DFT results

crystal & system & method & remark & result \\
\hline
c-BN:Sn (F-43m) with Sn_B on 3.12% of B sites, 2.7×10²¹ cm⁻³ & periodic charge-neutral doping, pristine r2SCAN lattice constants, SOC not included & LAK on r2SCAN geometries & not checked against measurements & relative band velocity at E$_F$ (doped/undoped, with the dopant-array band-folding correction) 0.91; Bloch spectral weight of the unfolded band at the Fermi level E$_F$ 87 %; Sn character of the band at the Fermi surface 10 %; projected weight of the undoped band on the atom to be replaced, at the Fermi surface 2.0 % \\
In$_2$O$_3$ (space group Ia-3) with 6.25% of the In atoms replaced by Se (1.9×10²¹ cm⁻³) & periodic neutral impurity centers of point group 1, first coordination shell of 6 O, pristine r2SCAN lattice vectors, non-SOC calculation & HSE06 on r2SCAN geometries & not checked against measurements; another form is close in energy, and other methods may prefer it & relative band velocity at E$_F$ (doped/undoped, with the dopant-array band-folding correction) 0.92; Bloch spectral weight of the unfolded band at the Fermi level E$_F$ 85 %; Se character of the band at the Fermi surface 3.2 %; projected weight of the undoped band on the atom to be replaced, at the Fermi surface 3.2 % \\
InGaZnO4 (R3m) with Pb on 6.25% of the Ga sites (7.7×10²⁰ cm⁻³) & crystal with Ga and Zn in separate layers, periodic array of neutral dopants, at the undoped r2SCAN lattice, no spin-orbit coupling & TASK on r2SCAN geometries & not checked against measurements & CB group velocity divided by that of the pristine host, corrected for supercell folding and taken at the level one electron per impurity atom would reach 0.93; conduction-band unfolding weight at the nominal Fermi energy for one electron per impurity 82 %; site-projected CB weight on Pb (at the filling level for 1 electron/dopant) 2.8 %; fraction of the conduction band on the replaced host atom prior to doping, at the filling level for one electron per dopant 1.1 % \\
V-substituted SnO$_2$ (P42/mnm, Sn-site dopant fraction x = 4.17%, N_V = 1.1×10²¹ cm⁻³) & periodic charge-neutral doping, pristine r2SCAN lattice constants, SOC not included & r²SCAN & not checked against measurements & CB group velocity divided by that of the pristine host, corrected for supercell folding and taken at the level one electron per impurity atom would reach 0.89; conduction-band unfolding weight at the nominal Fermi energy for one electron per impurity 93 %; site-projected CB weight on V (at the filling level for 1 electron/dopant) 2.0 %; fraction of the conduction band on the replaced host atom prior to doping, at the filling level for one electron per dopant 2.2 % \\